Compound  Case  Theory  Remark  Result
Hf0.5Zr0.5O2 (polar orthorhombic Pca2₁) doped with Yb on 12.5% of the cation sublattice and charge-balanced by vacancies on 3.12% of O sites  unstressed, disorder represented by a single Hf14Zr14Yb4O62 quasirandom cell  HSE06  not checked against measurements; 4f levels left out  calculated VBM–CBM gap (counting any defect levels) 5.37 eV
ZrO2:La,Nb (6.25 and 6.25 cat%, respectively) in the monoclinic P21/c phase  lattice-matched to the polar phase's (001) plane under -2% biaxial strain, own minimum-energy orientation, cation disorder from a single Zr28La2Nb2O64 SQS  HSE06 on r²SCAN+rVV10 geometries  not checked against measurements  calculated VBM–CBM gap (counting any defect levels) 4.67 eV
4H hexagonal CaHfO3  stress-free, space group P31c  HSE06 on r²SCAN+rVV10 geometries  not checked against measurements; the 4H hexagonal cell's phonons weren't tested  calculated VBM–CBM gap 6.00 eV
In- and Nb-codoped o-HfO2 (Pca2₁), In at 6.25% and Nb at 6.25% of the cation sublattice  cell relaxed to zero stress, single Hf28In2Nb2O64 SQS, lowest-energy polarization inversion path found with no imposed uniformity, 32 f.u.  HSE06 on r²SCAN+rVV10 geometries  -  calculated VBM–CBM gap (at the transition state) 4.56 eV
tetragonal P42/nmc ZrO2 with Er substituting 18.8% of the cation sites and charge-compensating vacancies on 4.69% of the O sites  unstressed, disorder represented by a single Zr26Er6O61 quasirandom cell  r²SCAN+rVV10  not checked against measurements; nearer to cubic than to tetragonal; 4f levels left out  calculated VBM–CBM gap (counting any defect levels) 4.27 eV
tetragonal (P42/nmc) HfO2 with Gd on 3.12% of the cation sites and Nb on 3.12% of the cation sites  stress-free, one quasi-random Hf30GdNbO64 cell  r²SCAN+rVV10  not checked against measurements; 4f levels left out  calculated VBM–CBM gap (counting any defect levels) 3.86 eV
monoclinic (P21/c) ZrO2 with Al on 3.12% of the cation sites, Y on 3.12% of the cation sites and compensating vacancies on 1.56% of the O sites  stress-free, one quasi-random Zr30AlYO63 cell  HSE06  not checked against measurements  calculated VBM–CBM gap (counting any defect levels) 5.24 eV
vacancy-compensated Lu-doped Hf0.5Zr0.5O2 in the antipolar Pbca structure, 6.25% Lu on cation sites, 1.56% V_O on O sites  unstressed, disorder represented by a single Hf15Zr15Lu2O63 quasirandom cell  HSE06 on r²SCAN+rVV10 geometries  not checked against measurements  calculated VBM–CBM gap (counting any defect levels) 5.04 eV
In- and Ta-codoped o-HfO2 (Pca2₁), In at 6.25% and Ta at 6.25% of the cation sublattice  cell relaxed to zero stress, single Hf28In2Ta2O64 SQS, lowest-energy polarization inversion path found with no imposed uniformity, 32 f.u.  HSE06 on r²SCAN+rVV10 geometries  -  calculated VBM–CBM gap (at the transition state) 5.29 eV
polar orthorhombic (Pca21) HfO2 with Mg on 3.12% of the cation sites and compensating vacancies on 1.56% of the O sites  (001) film at +1% biaxial strain, one quasi-random Hf31MgO63 cell, uniform polarization reversal with oxygen crossing the cation planes, through Pbcm  HSE06 on r²SCAN+rVV10 geometries  -  calculated VBM–CBM gap (at the transition state) 4.99 eV
wurtzite Al0.75Sc0.25N with 8.33% La on the cation sublattice  (0001) epitaxial film, biaxial strain of -1%, alloy modelled by one Al32Sc12La4N48 SQS, spatially uniform P reversal passing through hexagonal BN-like layers  HSE06 on r²SCAN+rVV10 geometries  -  calculated VBM–CBM gap (at the transition state) 2.62 eV
polar orthorhombic (Pca21) Hf0.5Zr0.5O2 with Nb on 6.25% of the cation sites and N on 3.12% of the anion sites  stress-free, one quasi-random Hf15Zr15Nb2O62N2 cell  HSE06 on r²SCAN+rVV10 geometries  not checked against measurements  calculated VBM–CBM gap (counting any defect levels) 4.54 eV
polar orthorhombic (Pca21) ZrO2  pinned to the (001) surface mesh of the polar phase at -3% biaxial strain, own lowest-energy film orientation  PBEsol  not checked against measurements  calculated VBM–CBM gap 3.76 eV
La–Si co-doped polar o-phase Hf0.5Zr0.5O2 (Pca2_1) with La on 6.25% and Si on 3.12% of cation sites, compensated by vacancies on 1.56% of O sites  no applied stress, Zr15Hf14La2SiO63 quasirandom supercell (one configuration), homogeneous reversal via polar-spacer layer interchange  HSE06 on r²SCAN+rVV10 geometries  includes an atom's hop to another site  calculated VBM–CBM gap (at the transition state) 5.42 eV
ZnO:Mg (66.7 cat%), layered hexagonal structure with the layers fixed flat  in-plane lattice fixed to that of wurtzite (0001) at -1% biaxial strain, one Mg32Zn16O48 special quasirandom structure  PBEsol  the same calculation in HSE06 missed its lab check  calculated VBM–CBM gap (counting any defect levels) 2.57 eV
zinc blende AlN with La on 8.33% of the cation sites  stress-free, one quasi-random Al44La4N48 cell  HSE06 on r²SCAN+rVV10 geometries  this method missed its lab check  calculated VBM–CBM gap (counting any defect levels) 3.84 eV
Al,Ge-codoped m-ZrO2 (P21/c), 6.25% Al and 3.12% Ge per cation site, compensating V_O on 1.56% of O sites  unstressed, disorder represented by a single Zr29Al2GeO63 quasirandom cell  HSE06 on r²SCAN+rVV10 geometries  not checked against measurements  calculated VBM–CBM gap (counting any defect levels) 5.05 eV
perovskite BaTiO3  (001) film at 0% biaxial strain, space group R3m  DD-PBE0 on r²SCAN+rVV10 geometries  not checked against measurements  calculated VBM–CBM gap 3.87 eV
tellurium-doped HfO2 in the polar Pca2_1 phase, Te on 12.5% of cation sites  zero stress, single Hf28Te4O64 SQS, homogeneous polarization switching via the tetragonal phase  HSE06 on r²SCAN+rVV10 geometries  the tetragonal structure is distorted  calculated VBM–CBM gap (at the transition state) 4.45 eV
wurtzite Ga0.75Sc0.25N with 8.33% B on the cation sublattice  0 GPa, one Ga32Sc12B4N48 quasirandom supercell, spatially uniform +P to −P switching through P6_3/mmc  HSE06 on r²SCAN+rVV10 geometries  -  calculated VBM–CBM gap (at the transition state) 2.74 eV
polar orthorhombic (Pca21) ZrO2 with Ti on 12.5% of the cation sites  (001) film at -2% biaxial strain, one quasi-random Zr28Ti4O64 cell  PBEsol  not checked against measurements  calculated VBM–CBM gap (counting any defect levels) 2.98 eV
Hf0.5Zr0.5O2 (polar orthorhombic Pca2₁) doped with Sr on 3.12% of the cation sublattice and charge-balanced by vacancies on 1.56% of O sites  (001) thin film under +3% biaxial strain, one quasirandom Zr16Hf15SrO63 supercell  r²SCAN+rVV10  not checked against measurements  calculated VBM–CBM gap (counting any defect levels) 3.85 eV
tetragonal (P42/nmc) HfO2 with Sc on 18.8% of the cation sites and compensating vacancies on 4.69% of the O sites  stress-free, one quasi-random Hf26Sc6O61 cell  HSE06  not checked against measurements; the tetragonal cell is distorted, and is tetragonal only on average; nearer to cubic than to tetragonal  calculated VBM–CBM gap (counting any defect levels) 5.94 eV
untwisted double-layer MoS2 with staggered AbA BcB stacking order  biaxial strain ε = +1%, site order: bottom to top, uppercase = anion  HSE06 on r²SCAN+rVV10 geometries  not checked against measurements  calculated VBM–CBM gap 1.46 eV